{"formula": "tetragonal Ca₄As₂O(001) contacted by hexagonal Ti₃Al(101̄0)", "xc": "r2SCAN+rVV10 with HSE06 band edges", "remark": "this method failed a lab check: a barrier's change between two metals on one substrate", "electron barrier [eV]": 0.17, "hole barrier [eV]": 1.69}
{"formula": "Cr(110) on an AlF₃(101̄0) substrate", "xc": "r2SCAN+rVV10 with HSE06 band edges", "electron barrier [eV]": 3.25}
{"formula": "1L phosphorene/CoSi₂(111)", "xc": "r2SCAN+rVV10 with HSE06 band edges", "remark": "the sheet didn't stay whole; this method failed a lab check: a barrier's change between two contacts, against spectra", "electron barrier [eV]": 0.561, "hole barrier [eV]": 0.956}
{"formula": "amorphous Ge0.6Sc0.4O1.8 on GaN", "xc": "r2SCAN with hybrid band edges", "remark": "a learned potential made the glass; this method failed a lab check: barrier for electrons", "electron barrier [eV]": 1.558}